Calculated properties

Crystal & Space group & Case & Functional & Remark & Result \\
\hline
orthorhombic Hf$_{0.5}$Zr$_{0.5}$O$_{2}$ MIM structure (W(001) electrodes, O excess of 6.0 atoms/nm²) & - & Hf atom (bonded to 6 O at 2.01 to 2.20 Å and 1 H at 2.30 Å; bonded to the added H; 3.0 Å into the orthorhombic Hf0.5Zr0.5O2 from the electrode's outer plane that the polarization points away from) at interstitial H (0.9 Å outside the electrode's outer plane that the polarization points away from) in a stack & LAK ΔSCF on r2SCAN geometries & atoms' shifts narrowly missed their lab check; one small model of the interface; the stack has a lower, rebuilt form; the shift's zero is unsure by a few tenths of an eV; the frozen core made Hf's shifts 21% too large in test molecules & Hf 4f CLS referenced to the mean line 3 to 5.5 Å from the electrode in the orthorhombic Hf$_{0.5}$Zr$_{0.5}$O$_{2}$ without the defect -0.14 eV \\
zirconium & P6$_{3}$/mmc & B at a vacancy trap site, B coordination: 6 Zr, incl. E$_{f}$(vacancy), B source: B$_{2}$H$_{6}$, H$_{2}$ released & r2SCAN+rVV10 on rescaled r2SCAN geometries & not checked against measurements; a site further from the vacancy may bind it more & solution energy E$_{sol}$ excluding zero-point energy 1.86 eV; E$_{sol}$ incl. r2SCAN ZPE 1.51 eV \\